Simulation summary

zinc-blende InP (F-43m), Te on P's site, charge +1 by r2SCAN → distance from Te to In (the 4 nearest In) 2.87 Å, stretching force constant between Te and In (the 4 nearest In) 3.7 eV/Å²
freestanding Hf0.5Zr0.5O2 membrane with (001) faces and 6 cation layers, derived from the tetragonal P42/nmc polymorph, Miller indices referred to a 3.6 × 3.6 × 5.2 Å cell, alternating Hf and Zr planes, under -1.5% biaxial strain, clean surfaces by r²SCAN+rVV10 (remark: not checked against measurements; the k-mesh can miss a band edge) → ionisation energy (mean of both faces) 7.81 eV, electron affinity (mean of both faces) 3.60 eV, calculated band gap (counting any surface states) 4.21 eV
one adsorbed Rh atom on the bare (100) surface of TiC by r²SCAN+rVV10 → distance to the nearest C atom (at the easiest hop's saddle) 1.91 Å, height above the clean surface's outermost atom (at the easiest hop's saddle) 1.70 Å, Bader charge (at the easiest hop's saddle) -0.22 e, magnitude of its Hirshfeld spin moment (at the easiest hop's saddle) 0.00 μB
OH-terminated α-cristobalite SiO2(101) bearing 4.9 single Si–OH groups per square nanometer, F atom (in F4HW; bonded to W; accepting an H bond from O; one of 4 alike) of the adsorbed product of the step O-WF5* + Si2H6 → O-WHF4* + SiH2(SiH3)F (earlier: WF6 binds at O-H and loses F as HF), surface coverage 0.61 nm⁻² by r²SCAN ΔSCF on r²SCAN+rVV10 geometries (remark: not checked against measurements; the product may have lower forms) → initial-state part of the F 1s shift (relative to F bonded to W in gaseous WF6) -1.51 eV
ceria (CeO2) (Fm-3m), Ti interstitial defect by DD-RSH-CAM (remark: this charge state isn't settled) → distance from the Ti atom to its nearest neighbour, O (charge +5) 1.82 Å, distance from the Ti atom to its nearest neighbour, O (charge +4) 1.84 Å, distance from the Ti atom to its nearest neighbour, O (charge +2) 2.24 Å
a-GaZnO (Ga:Zn = 1:2), Zn atom (bonded to 4 O; 2.50 Å from the defect) at an O vacancy holding one H (charge +1; as H on metal; the missing O was bonded to 2 Ga and 1 Zn; nearest metals Ga at 1.8 Å, Zn at 1.9 Å, Zn at 2.5 Å, Ga at 3.2 Å and Zn at 3.6 Å) by r2SCAN (remark: such values missed their lab check; a learned potential made the glass; includes a lasting rearrangement of the glass) → quadrupole coupling C_Q of ⁶⁷Zn 20.9 MHz, field-gradient asymmetry η 0.27
low-density amorphous InGaZnO4 (mass density 4.75 g/cm³) containing an H_i defect, 168-atom model no. 7 by HSE06 + transition-state theory with r²SCAN prefactors (remark: a learned potential made the glass; the activation energy is too high, to judge by measurements) → log10 of the defect's diffusivity in cm²/s (at 100 °C, Fermi level at the conduction band minimum, with trapping at charge -1) -22.6, log10 of the defect's diffusivity in cm²/s (at 200 °C, Fermi level at the conduction band minimum, with trapping at charge -1) -18.0, log10 of the defect's diffusivity in cm²/s (at 300 °C, Fermi level at the conduction band minimum, with trapping at charge -1) -15.0, log10 of the defect's diffusivity in cm²/s (at 400 °C, Fermi level at the conduction band minimum, with trapping at charge -1) -13.0
the gas-phase dissociative ionization e⁻ + SnH2(NHMe2) → SnH(NHMe2)⁺ + H + 2 e⁻ by B2GP-PLYP-D3(BJ)//ωB97X-D3(BJ) (remark: not checked against measurements) → thermochemical threshold energy at 0 K 8.52 eV
bare Ru(0001) surface, reaction Hf(OtBu)4 → Hf(OtBu)3* + OtBu* (Hf(OtBu)4 = tetrakis(tert-butoxo)hafnium) at a full inhibitor layer of (dimethylamino)trimethylsilane (bound by SiMe3(NMe2) → SiC5H14N* + ½ H2; 1.9 per nm²), cell footprint 1.57 nm² by rev-vdW-DF2//r²SCAN+rVV10 (remark: not checked against measurements; from a constrained structure, not a true saddle; the inhibitors move aside, over an unknown barrier) → transition-state energy (relative to the separated reactants) 2.75 eV, activation barrier (from the adsorbed state) 2.87 eV, shift of the transition-state energy by the inhibitor (inhibited less uninhibited surface, each at its best site) 4.41 eV
a free-standing (11-20) film of 6 cation layers cut from α (corundum, R-3c) Ga2O3, indexed on a 5.0 × 5.0 × 13.4 Å cell, with 2 H2O taken up on each face per 39 Å² cell by LDA on r²SCAN+rVV10 geometries (remark: not checked against measurements; sensitive to the arrangement of H) → magnitude of the difference between its faces' vacuum levels 0.00 eV
amorphous mixed oxide of indium, gallium and zinc in the atomic proportions 5:1:6, Zn atom (bonded to 4 O; 3.40 Å from the defect) at interstitial H (charge -1; as H on metal; nearest metals Ga at 1.6 Å, Ga at 2.4 Å, Zn at 2.4 Å, Zn at 2.9 Å and In at 3.2 Å) by r2SCAN (remark: not checked against measurements; a learned potential made the glass; usually not the lowest form at this charge; without the cell's charged background, about 0.2 eV higher per unit of positive charge; with the core hole its sign may differ) → initial-state Zn 1s binding-energy shift (relative to its element's mean in the defect-free film) -0.10 eV, initial-state Zn 1s binding-energy shift (relative to the same atom without the defect) -0.23 eV
bare Mo(110) surface, reaction MoCl5 → MoCl4* + Cl* at a full inhibitor layer of 3-hexyne (bound by hexyne → C6H9* + ½ H2; 3.3 per nm²), cell footprint 1.54 nm² by r²SCAN+rVV10 (remark: not checked against measurements; the top may be a constrained point on the way into the layer) → transition-state energy (relative to the separated reactants) -1.22 eV
(111) surface of TiN with a full oxygen overlayer where the next nitrogen layer would lie and hydrogen on every third oxygen atom, C atom (in C4H12N, which has no bond to the surface; bonded to 2 H, N and C) of reacted BuNH2 (turned into C4H12N (with H from the slab, with no bond to the surface)), surface coverage 1.08 nm⁻² by r²SCAN ΔSCF on r²SCAN+rVV10 geometries (remark: its lab check passed, but had no case like this; an idealized termination; other products may be lower; a charge-transfer final state, so the main line may lie higher) → core-level C 1s binding energy (from the Fermi level, calibrated to one measured line) 288.14 eV
monoclinic (P21/c) ZrO2 with Ca on 3.12% of the cation sites and compensating vacancies on 1.56% of the O sites, clamped to the polar phase's (111) plane at +3% biaxial strain, in its own lowest orientation, one quasi-random Zr31CaO63 cell by r²SCAN+rVV10 (remark: not checked against measurements) → energy relative to the polar Pca21 film -38.7 meV per formula unit
the gas-phase dissociative ionization e⁻ + SiH3(CH2Ph) → SiH2(CH2Ph)⁺ (rearranged) + H + 2 e⁻ by B2GP-PLYP-D3(BJ)//ωB97X-D3(BJ) (remark: not checked against measurements) → thermochemical threshold energy at 0 K 10.21 eV
Si, substitutional Ni dopant, total spin moment of 0 μB in the 0 charge state and 1 μB in the -1 charge state by DD-r²SCAN (remark: the spin is unsure; such values missed their lab check) → relaxation energy (charge 0, from the geometry of charge -1) 0.12 eV, Huang Rhys factor (charge 0, from the geometry of charge -1) 6.9, effective phonon energy (charge 0, along the 0/-1 configuration coordinate) 18 meV, relaxation energy (charge -1, from the geometry of charge 0) 0.16 eV, Huang Rhys factor (charge -1, from the geometry of charge 0) 10, effective phonon energy (charge -1, along the 0/-1 configuration coordinate) 15 meV